Crystal; System; Functional; Remark; Al 2p3/2 core ionization energy (relative to the vacuum level of the surface with no adsorbate, calibrated using one experimental peak) [eV]
clean a-Al2O3 slab; "surface Al atom (bonded to 4 O, and to Cl of the adsorbate; 1.0 Å below the adsorbate-free surface's top heavy atom) beside reacted ZrCl4 (split into Cl3Zr (on Al and O) and Cl (on Al)), coverage 0.90 per nm²"; PBEsol ΔSCF on r2SCAN+rVV10 geometries; "its lab check passed, but had no case like this; one small patch, and a learned potential made the glass; its calibration, in a metal, may not carry over; other products may be lower"; 80.09